First-principles data

r²SCAN+rVV10//rev-vdW-DF2 predicts that N2H4(ads) → 2 NH2(ads) on Ru(0001) (remark: the same calculation in rev-vdW-DF2 missed its lab check) has a barrier height from the adsorbed reactant to the transition state of 0.40 eV and an energy of the activated complex relative to the reactant in the gas phase of -1.51 eV.
r2SCAN gives an added oxygen atom in amorphous Ru72B28 (in one cell, at the highest saddle of the easiest endless path, with nearby atoms B 1.41, Ru 2.00, Ru 2.13, Ru 2.33, Ru 2.45 Å away) (remark: a learned potential made the glass) an imaginary vibrational frequency of O in the fixed host (lowest of three modes) of 276 cm⁻¹, an intermediate of the three vibrational eigenfrequencies of the O atom in a static host of 521 cm⁻¹ and an oxygen vibrational wavenumber in the fixed host (highest of three modes) of 662 cm⁻¹.
ωB97M-V//r²SCAN+rVV10 gives the reaction O-H* + HfCl4 → O-HfCl3* + HCl on La2O3(0001) (hexagonal, hydroxylated, 10.0 OH/nm²) (slab cell with a surface area of 1.20 nm²) (remark: r2SCAN+rVV10 missed its lab check on barriers; a higher saddle may lie on the way; other bonds change too; the saddle may be that of another motion; the slab has a lower form; the surface has many forms, and lower ones may exist) an apparent activation energy relative to the separated reactants of -2.63 eV.
RPBE//PBE0-D3(BJ) gives the gas-phase reaction Al(CH3CH(CH2)CH3)3 → Al(CH3CH(CH2)CH3)2 + CH3CH(CH2)CH3 (remark: not checked against measurements) a ΔH_rxn at 298 K of 267.2 kJ mol⁻¹.
HSE06+D3(BJ)//r²SCAN+rVV10 gives Rh_2/H:Ge(100)-(2×1), each dimer atom singly H-capped (best structure found, including reacted configurations) (remark: the same calculation in r2SCAN+rVV10 missed its lab check; may include a change of the surface itself; it reacts with the surface, and a lower structure may well be missing) an Eb/n relative to isolated adatoms (positive = attractive) of 0.60 eV and an E_bind per atom, free-atom reference (positive = stable) of 4.04 eV.
r2SCAN gives a Br substitutional in diamond (carbon) a nearest-neighbour Br–C distance, charge state 0 of 1.84 angstrom, an off-center displacement of Br (charge state 0) of 0.29 angstrom, a nearest-neighbour Br–C distance, charge state -1 of 1.82 angstrom and an off-center displacement of Br (charge state -1) of 0.32 angstrom.
r²SCAN-D4//ωB97X-D3(BJ) gives the gas-phase dissociative electron attachment e⁻ + Hf(SiH3)Cl3 → Hf(SiH3)Cl2⁻ + Cl (remark: not checked against measurements; a ground state's spin is unsure) a 0 K thermochemical threshold energy of 4.05 eV.
ωB97M-V//r²SCAN+rVV10 gives Mo(CO)6 adsorbed on amorphous WO3 with 4.1 OH/nm² (model of the native oxide on W) (slab cell with a surface area of 1.46 nm²) (remark: not checked against measurements; one patch of a glass that a learned potential made) an energy change on adsorption of the intact molecule (negative if bound) of -0.66 eV.
HSE06 gives a complex of H in an interstitial position and a Mg-on-Al substitution in α-aluminum(III) oxide [R-3c] (lowest-energy structure taken separately for each charge) (remark: not checked against measurements) a defect relaxation volume for q = 0 of 6.3 Å3, a dE_f/dε for biaxial strain in the (001) plane, tension positive, q = 0 of -163 meV/%, a strain derivative of the defect formation energy for uniaxial stress along [100] (tensile strain positive), charge state 0, minimum over defect orientations of -91 meV/% and a highest slope of formation energy vs. tensile strain among defect orientations, uniaxial stress along [100], charge 0 of -36 meV/%.
r²SCAN+rVV10 predicts that Ti_3 on the (101) surface of α-cristobalite SiO2 bearing 4.9 F atoms per nm² (most stable of the structures adsorbed flat) (remark: the flat form isn't level) has a shortest Ti-Ti bond length in the cluster of 2.41 angstrom, a min. distance to a surface fluorine atom of 2.04 angstrom, an overall charge state of the cluster from Bader charge analysis of 1.66 e, a total Hirshfeld spin moment of the cluster of 2.0 μB and an adhesion energy relative to the free cluster frozen in its supported geometry (positive = bound) of 3.01 eV.
ωB97M-V/SMD//B3LYP-D4 gives the aqueous Zr(OH)3-OZr(OH)3 + HF reaction (Zr–O cleavage, ZrO2 cluster model) (plus 3 explicit H2O, etchant conc. 1 M, route beginning with attachment of the incoming group to the metal) (remark: this method missed its lab check; the change with temperature is unreliable; the metal has fewer neighbors than in many solids, so may react far more easily than its film; the metal may hold too few waters; ωB97M-V's barriers on metals are below measured ones; forms with a further bridge, which can be much lower, were left out) a free energy of activation ΔG_act (80 °C, max. rise from reactants or any prior minimum) of 56.7 kJ mol⁻¹ and a base-10 logarithm of the per-bond Eyring rate in s⁻¹ at 80 °C and an etchant concentration of 1 mol L⁻¹ of 4.5.
HSE06 on r²SCAN geometries predicts that a Zn atom (neighbours O at 1.98, 2.00, 2.01 and 2.09 Å; H at 1.81 Å; nearest metal Zn at 2.78 Å; 1.81 Å from the defect) at interstitial H (charge 0; as H on metal; nearest metals Zn at 1.8 Å, Zn at 1.9 Å, In at 2.5 Å, Ga at 2.8 Å and Zn at 3.4 Å) in amorphous InGaZnO4 (cooled at 3 K/ps) (remark: a learned potential made the glass; the structure isn't a minimum in HSE06; the isotropic part lacks core polarization; this form is never the stable one in HSE06) has an isotropic value of the ⁶⁷Zn hyperfine A tensor of -39.7 MHz, a ⁶⁷Zn hyperfine coupling Axx (smallest-magnitude principal value) of -24.7 MHz, a ⁶⁷Zn hyperfine principal value (intermediate in magnitude) of -40.7 MHz and a ⁶⁷Zn hyperfine tensor eigenvalue of greatest magnitude of -53.7 MHz.
transition-state theory on optB88-vdW//r²SCAN+rVV10 predicts that the reaction butanal → C4H8O(H)* (in which the surface's Si-H bond parts, with what it took from the surface in brackets) on Si(100)-(2×1):H with one H per dimer atom (1.18 nm² surface unit cell, gas-phase pressure of 10 Pa) (remark: r2SCAN+rVV10 missed its lab check on sticking probabilities; with estimated vibrations) has a log10 of the forward rate constant from the adsorbed state (s⁻¹) at 250 °C of -0.1.
r²SCAN on r²SCAN+rVV10 geometries gives reacted SiH4 (split into SiH (on Rh) and 3 × H (on Rh)) on bare (111)-oriented rhodium surface (at a coverage of 1.01/nm²) (remark: other products may be lower) an electron work function (EWF) with adsorbate of 4.98 eV.
rev-vdW-DF2//r²SCAN+rVV10 predicts that the reaction Hf(OiPr)4 → Hf(OiPr)3* + OiPr* (Hf(OiPr)4 = tetraisopropoxohafnium) at a full inhibitor layer of butanethiol (bound by BuSH → C4H9* + S* + ½ H2; 2.7 per nm²) on W (110), bare (slab cell with a surface area of 1.48 nm²) (remark: not checked against measurements; an unconfirmed saddle; the inhibitors move aside, over an unknown barrier) has an apparent activation energy relative to the separated reactants of 0.37 eV and a change in transition-state energy on inhibition, inhibited minus uninhibited, most favourable site on each surface of 3.27 eV.
r²SCAN on r²SCAN+rVV10 geometries gives the reaction Si-CH3 + H2 → Si-H + CH4 of one molecule with one Si-CH3 bond in organosilicate glass (SiCOH) with one methyl group to three Si (modelled as Si30C10O55H30) (at one 1.83 Å bond picked as typical, with the attacked Si bonded to 3 O and 1 C, and the leaving C to 3 H and 1 Si at angles of 110°, 111° and 112° to the bond) (remark: not checked against measurements; the glass is a bond-switching model) a relative energy ΔE of the reactant complex (free gas + empty glass = 0) of 0.07 eV.